Calculated properties

formula & space group & case & functional & remark & result & experiment \\
\hline
hexagonal La2O3 & P-3m1 & +3% shear strain between [1-100] and [0001] & PBEsol+D3(BJ) & - & total energy per atom referenced to zero strain 3.213 meV/atom; shear stress 2.208 GPa & - \\
stannite Cu2HgGeS4 & I-42m & -3% biaxial strain in the (110) plane & r2SCAN meta-GGA & - & theoretical VBM–CBM gap 0.27 eV & unstrained Cu2HgGeS4 (high-temperature orthorhombic, Pmn21): band gap = 1.6 eV \\
CuGaSiTe4 & I-4 & - & DFT (PBEsol) & without LO-TO splitting & ω_max(Γ) 343 1/cm & - \\
CuSiO3 & Pmma & - & PBE0 & not the ground state & largest on-site spin moment 0.754 μB & - \\
CaIn₅O₈ & F4̄3m & under 5 GPa & r2SCAN meta-GGA & - & lattice parameter a 9.194 Å; mass density 6.343 g/cc; ⟨d_NN⟩ 2.168 Å; shortest O nearest-neighbour distance 2.159 Å; maximum first-shell O–neighbour separation r_max 2.216 Å; volume strain ε_V -3.275 % & - \\
C₁₀H₄Cl₂N₄Se₄ & P2₁/c & - & r2SCAN+D3(BJ)-ATM & - & E_f 0.12 eV atom⁻¹ & - \\
Nb6AlSnC2 & Fm-3m & - & HSE06 hybrid DFT & doubtful: it includes the strain energy of another functional's geometry & E_f -0.24 eV atom⁻¹ & - \\
BaPdCuGa & R3m & - & r2SCAN meta-GGA & doubtful & mean magnitude of the group velocity on the Fermi surface 5.037 10⁵ m/s & - \\
RbCdInCl₆ & P312 & - & PET-MAD-S 1.6+D3(BJ) (machine-learned potential) & - & stiffness matrix element C44 9.06 GPa; VRH Poisson's ratio 0.325; v_L (polycrystal) 2.955 km/s; S-wave velocity of the polycrystalline material 1.504 km/s; Debye temperature Θ_D from the average sound velocity 160.3 K & - \\
Ni₃Sb₂ & Ibam & (001)-plane biaxial strain: -1% & DFT (PBEsol) & - & density of electronic states g(E) within roughly 0.2 eV on either side of the Fermi level 0.490 states/eV per atom; total energy per atom referenced to zero strain 2.163 meV/atom; average of the two in-plane principal stresses (tension taken as positive) -2.300 GPa & - \\
Ag2CuGeSe4 & I-4 & - & SevenNet-l3i5 (machine-learned potential) & - & lowest q = 0 optical phonon frequency ν_opt (minus sign if imaginary) 24.44 1/cm & - \\
NiCo₄Ge₂ & R3̄m & - & BEEF-vdW & - & net magnetization 0.30 μB per atom & - \\
PbRhO₃ & P6₃/mmc & - & HSE06 hybrid DFT & - & density of electronic states g(E) within roughly 0.2 eV on either side of the Fermi level 0.407 states/eV per atom & - \\
Zr2SSe3 & - & sheet & vdW-DF-cx & doubtful & E_vac − E_VBM 5.92 eV & - \\
ordered AlP₀.₅As₀.₅ & Pmn2₁ & - & PBEsol+D3(BJ) & doubtful: it includes the strain energy of another functional's geometry & E_f -0.43 eV atom⁻¹ & - \\
zinc sulphide & P3m1 & - & r2SCAN+SOC & - & theoretical smallest valence-to-conduction band gap at the same k-point 2.721 eV & ZnS (zincblende, F-43m): band gap = 3.8 eV (direct) \\
ordered Hf₀.₅Ti₀.₅MoO₅ & P1̄ & [001] axis strained by +2.4%, remaining dimensions unchanged & r2SCAN+rVV10 & - & total energy per atom referenced to zero strain 6.815 meV/atom; longitudinal stress in uniaxial tension (+) or compression (−) 6.221 GPa & - \\
VCd₃ & Pm3̄m & under uniaxial strain of -1% in the [110] direction & r2SCAN meta-GGA & not the ground state & volume 19.7 Å3/atom & - \\
Cr₂Co₃Ir₃ & Fmmm & - & DFT (PBEsol) & doubtful & maximum first-shell Cr–neighbour separation r_max 2.591 Å & - \\
scheelite gadolinium orthoarsenate & - & - & DFT (PBEsol) & - & mass density 6.881 g/cc; ⟨d_NN⟩ 1.817 Å; lattice parameter a 5.033 Å; cell length c 11.29 Å; mean distance between the arsenic site and the 4 closest atoms 1.709 Å & - \\
SrPb₂SnTe₃S & Pm & [100] axis strained by +2%, remaining dimensions unchanged & r2SCAN meta-GGA & - & total energy per atom referenced to zero strain 2.157 meV/atom; longitudinal stress in uniaxial tension (+) or compression (−) 1.032 GPa & - \\
Cu₂CoHfSe₄ & I4̄2m & - & DFT (PBEsol) & - & theoretical VBM–CBM gap 0.00 eV & - \\
AlW₃ & Immm & - & PET-OMAD-S (machine-learned potential) & - & E_f 0.06 eV atom⁻¹ & - \\
Zn2SeTe & R3m & R3m order with 12% unlike pairs & HSE06 hybrid DFT & - & E_f -0.72 eV atom⁻¹ & - \\
C₈H₁₀ & P2₁/c & under 1 GPa & DSH & - & theoretical VBM–CBM gap 6.81 eV & - \\
Ba₂SnO₂Te₂ & P2₁/m & - & r2SCAN meta-GGA & - & conduction-band effective mass 0.78 m_0 & - \\
Ba₃Ga₂Ge₂ & Immm & fixed Ba₃Al₂Ge₂ cell & DFT (PBEsol) & - & theoretical VBM–CBM gap 0.00 eV & - \\
Ti2Fe7 & Fmmm & - & DFT (PBEsol) & - & volume 11.7 Å3/atom & - \\
AlBiO₃ & C2/m & (001)-plane biaxial strain: +1% & DFT (PBEsol) & - & strong-absorption edge at α = 10 × 10⁴ cm⁻¹ 3.171 eV; power reflection coefficient at 589 nm 19.79 %; index of refraction n for 589 nm light 2.603; extinction coefficient at 589 nm 0.000; index of refraction n for 193 nm light 1.994; extinction coefficient at 193 nm 1.524 & - \\
trifluorophosphine & Ama2 & +1.5% equibiaxial strain in (100), other strain components zero & LC-ωPBE & - & theoretical VBM–CBM gap 13.14 eV & - \\
Sc₂PAlO₆ & R3 & fixed Sc₂VAlO₆ cell & HSE06 hybrid DFT & - & theoretical VBM–CBM gap 4.03 eV & - \\
Au₂GeSe₃ & Cm & - & PBEsol+D3(BJ) & doubtful: it includes the strain energy of another functional's geometry & E_f 0.08 eV atom⁻¹ & - \\